First-principles data

Q: What does PET-OMAD-S (machine-learned potential) give for LaYSc2Au4Si4 (C2/m, no. 12)?
A: The lowest optical phonon frequency at Γ (imaginary shown as negative) is -79.30 cm^-1.

Q: What does DFT (LDA) give for the titanium molybdenum selenide TiMo2Se6 (P3m1, no. 156) ((0001) plane strained biaxially by -1.5%)?
A: The density of states within about 0.2 eV of the Fermi energy is 0.169 states/eV per atom, the strain-induced change in total energy is 5.835 meV atom⁻¹ and the average in-plane stress (tensile positive) is -3.125 GPa.

Task: estimate the PET-OMAD-S (machine-learned potential) result for SrHfO3 (R-3) (+2% biaxial strain in the (0001) plane).
Answer: strain-induced change in total energy 10.38 meV atom⁻¹ and average in-plane stress (tensile positive) 5.736 GPa

Task: estimate the PET-OMat-S (machine-learned potential) result for the Y-Co-Cu compound Y2Co2Cu (Immm, no. 71).
Answer: bulk modulus B_0 92 GPa

Q: What does DFT (LDA) give for ordered Hg0.75Zn0.25Se0.5Te0.5 (Amm2, no. 38)?
A: The mean atomic volume is 29 Å³/atom.

Task: estimate the mBEEF result for the lithium copper vanadium selenide LiCu2VSe4 (P-42m, no. 111) (remark: doubtful).
Answer: effective mass of electrons 2.06 m₀

Task: estimate the DFT-r2SCAN result for the Sc-Ti-Al compound ScTi2Al4 (I4/mmm, no. 139).
Answer: density 3.382 g cm⁻³, average nearest-neighbour interatomic distance 2.705 Å, unit-cell parameter a 6.730 Å, lattice parameter c 5.390 Å and average distance from the Sc site to its 4 nearest neighbors 2.873 Å

Task: estimate the DFT-r2SCAN result for CdZn2S3 (I-4m2) (+2.25% biaxial strain in the (001) plane).
Answer: lattice strain perpendicular to the (001) planes -2.912 %